[r2SCAN+rVV10] amorphous Ge8Se92 (remark: a learned potential made the glass; this method failed its lab check; its conductivities tend to be low): Allen-Feldman thermal conductivity at 300 K = 0.130 W/(m K), thermal diffusivity at 300 K = 0.103 mm²/s
[r2SCAN+rVV10] an amorphous solid of 20.0% Li2O, 80.0% GeO2 by moles (remark: a learned potential made the glass; this method failed its lab check; its conductivities tend to be low): Allen-Feldman thermal conductivity (100 K) = 0.413 W/(m K), Allen-Feldman thermal conductivity (150 K) = 0.551 W/(m K), Allen-Feldman thermal conductivity (200 K) = 0.641 W/(m K), Allen-Feldman thermal conductivity (250 K) = 0.702 W/(m K), Allen-Feldman thermal conductivity (400 K) = 0.802 W/(m K), Allen-Feldman thermal conductivity (500 K) = 0.835 W/(m K)
[r²SCAN] a-Si93O7 (at.%, density 2.329 g/cm³) (remark: a learned potential made the glass): static dielectric constant = 15.380
[r2SCAN with HSE06's shift] a-Si41Te59 (at.%) (remark: a learned potential made the glass): refractive index at 1550 nm = 3.051
[r2SCAN+rVV10] a-(SnO2)0.691(In2O3)0.212(ZnO)0.097 (remark: a learned potential made the glass): Cahill-Pohl minimum thermal conductivity at 300 K = 0.91 W/(m K), Cahill-Pohl minimum thermal conductivity at high temperature = 1.0 W/(m K), longitudinal speed of sound = 5.05 km/s, transverse speed of sound = 2.51 km/s
[r2SCAN with HSE06's shift] a-Ag13Ge48Te26Se13 (at.%) (remark: a learned potential made the glass): refractive index at 1550 nm = 4.593
[r2SCAN+rVV10] amorphous Ta48Ti26W26 oxide (remark: a learned potential made the glass): mean Born charge (O) = -2.36 e, mean Born charge (Ta) = 6.44 e, mean Born charge (Ti) = 5.33 e, mean Born charge (W) = 5.75 e
[r2SCAN+rVV10] a-(Bi2O3)0.492(WO3)0.305(Nb2O5)0.102(Ta2O5)0.102 (remark: a learned potential made the glass): mean Born charge (Bi) = 4.31 e, mean Born charge (Nb) = 5.68 e, mean Born charge (O) = -2.44 e, mean Born charge (Ta) = 6.02 e, mean Born charge (W) = 5.45 e